First-principles data

Crystal & Space group & System & Method & Result & lab value \\
\hline
GaBaGeH & P3m1, no. 156 & - & r2SCAN & net magnetization 0.00 μB per atom & - \\
demicheleite-(Cl) (bismuth thiochloride) & - & (201) surface & r2SCAN+rVV10 & specific surface energy 0.30 J m-2 & - \\
B1 lithium hydride & - & - & r2SCAN & crystal density 0.82 g/cc; energy above the convex hull of competing phases -126 meV/atom; cohesion energy 2.42 eV atom⁻¹ & density = 0.78 g/cm³ (relative density), cohesive energy = 112.5 kcal/mol (298 K) \\
Rh3YB2 & P6/mmm, no. 191 & (11-21) surface & PET-MAD (on structures that it relaxed, not DFT) & N2 dissociation barrier starting from the gas-phase molecule, with energies and relaxed structures from a machine-learned interatomic potential 0.40 eV & - \\
InNi4Y & F-43m, no. 216 & (100) surface, non-spin-polarized & r2SCAN & work function φ 3.17 eV & - \\
CuPt-ordered GaAs0.5P0.5 & R3m, no. 160 & (11-20) surface & r2SCAN+rVV10 & IP from the functional used for the slab 5.24 eV; E_vac − E_CBM with the slab's XC functional 3.90 eV & - \\
Heusler Pd2TiSn & Fm-3m & (110) surface & r2SCAN+rVV10 & work function φ 4.49 eV & - \\
SnCoTh & Pnma, no. 62 & (210) surface & RPBE & nitrogen adsorption energy calculated with the RPBE functional -1.79 eV & - \\